DFT results

We ran r²SCAN+rVV10 with HSE06 band edges on Fm-3m LiCl (100)/P63mc MgTe (11-20) and found that its valence band discontinuity ΔEv (positive if higher in the film) is -3.40 eV and its conduction band discontinuity ΔEc (positive if higher in the film) is 1.38 eV.
We ran r²SCAN+rVV10 with HSE06 band edges on P42/mnm MgF2 (110)/P42/mnm SnO2 (101), lattice match 4 and found that its valence band discontinuity ΔEv (positive if higher in the film) is -2.63 eV and its conduction band discontinuity ΔEc (positive if higher in the film) is 4.15 eV.
We ran r²SCAN+rVV10 with HSE06 band edges on I-42d ZnGeP2 (110)/P-4m2 Si3Ge (112) [diamond structure (110)] and found that its valence band discontinuity ΔEv (positive if higher in the film) is -0.500 eV and its conduction band discontinuity ΔEc (positive if higher in the film) is 0.543 eV.
When P42/mnm ZnF2(101) on P42/mnm TiO2(101), fit 2 is calculated with r²SCAN+rVV10 with HSE06 band edges, the valence band discontinuity ΔEv (positive if higher in the film) is -1.54 eV and the conduction band discontinuity ΔEc (positive if higher in the film) is 1.23 eV.